In4As3S in I-42m by r2SCAN+rVV10 → total magnetic moment per atom 0.00 μ_B/atom